DFT results

monoclinic La3YSc4O12 [Pm, monoclinic], n-type conduction; HSE06+SOC; largest ratio of power factor to scattering time at 300 K 6.6 ×10¹⁰ W/(m K² s); largest ratio of power factor to scattering time at 600 K 18 ×10¹⁰ W/(m K² s); largest ratio of power factor to scattering time at 900 K 27 ×10¹⁰ W/(m K² s)
trigonal Mg2Al2Te2Se3 [P-3m1, trigonal], n-type conduction; HSE06+SOC; largest ratio of power factor to scattering time at 300 K 14 ×10¹⁰ W/(m K² s); largest ratio of power factor to scattering time at 600 K 36 ×10¹⁰ W/(m K² s); largest ratio of power factor to scattering time at 900 K 63 ×10¹⁰ W/(m K² s)